First-principles data

DFT-LDA run on MnAu (Pm-3m), +0.5% uniaxial strain along [001] finished: electronic density of states near the Fermi level (within about 0.4 eV) = 0.643 states/eV per atom, maximum local spin moment = 3.479 Bohr magnetons, energy difference ΔE with respect to the unstrained lattice = 0.014 meV atom⁻¹, applied uniaxial stress (σ > 0 for tension) = 0.043 GPa; vs observed: unstrained MnAu (phase not stated): ordered moment = 4.6 μB (for Mn, neutron diffraction)
DFT-LDA run on CuCoS2 (P-6m2) finished: electronic density of states near the Fermi level (within about 0.4 eV) = 0.855 states/eV per atom, degree of spin polarisation around EF = -38.61 %, maximum local spin moment = 1.493 Bohr magnetons
DFT (PBEsol) run on Ta5Ti2Ru7 (P4/mmm), biaxial ε∥ = -0.75%, (001) plane finished: electronic density of states near the Fermi level (within about 0.4 eV) = 0.786 states/eV per atom, energy difference ΔE with respect to the unstrained lattice = 1.868 meV atom⁻¹, average in-plane stress (σxx + σyy)/2 (tensile > 0) = -2.383 GPa
DFT (PBE) run on MgVPCl (P4/mmm), biaxial ε∥ = -2.25%, (001) plane (remark: doubtful) finished: electronic density of states near the Fermi level (within about 0.4 eV) = 0.614 states/eV per atom
DFT (r2SCAN) run on Mg14SiSb (Amm2) finished: electronic density of states near the Fermi level (within about 0.4 eV) = 0.387 states/eV per atom
DFT (PBE) run on CdZnSn2Sb4 (Ama2) finished: electronic density of states near the Fermi level (within about 0.4 eV) = 0.193 states/eV per atom, E − E(I-4 ordering) = 22.82 meV atom⁻¹
DFT (PBE) run on Y2CoGa8 (P4/mmm), under uniaxial strain of +1% in the [001] direction finished: electronic density of states near the Fermi level (within about 0.4 eV) = 0.365 states/eV per atom, energy difference ΔE with respect to the unstrained lattice = 0.704 meV atom⁻¹, applied uniaxial stress (σ > 0 for tension) = 1.244 GPa
DFT (r2SCAN) run on ordered Sn0.25Si0.75 (Cm), at the lattice parameters of GeSi3 finished: electronic density of states near the Fermi level (within about 0.4 eV) = 0.148 states/eV per atom